Computed values

clean (0001) facet of Ru, HfCl4 adsorbed on a full inhibitor layer of CF3C2H4SH (bound by CF3C2H4SH → C3H4SF3* + ½ H2; 5.7 per nm²), less one molecule per cell,, 1.57 nm² cell / rev-vdW-DF2//r²SCAN+rVV10 (remark: not checked against measurements; the reference layer relaxed to a lower form) / molecular ΔE_ads (negative for binding): -0.27 eV